Simulation summary

[PBEsol on HSE06 geometries] diamond cubic Si (Fd-3m), Cu on Si's site, charge +1, spin 1, about C3v symmetry, nucleus: Si with 4 Si at 2.35 to 2.39 Å, 3.87 Å from the atom with the most spin, mean of 3 alike (remark: the ground state is unsure): ∫(ρ↑ − ρ↓) dV over the atom's Voronoi cell = 0.018 electrons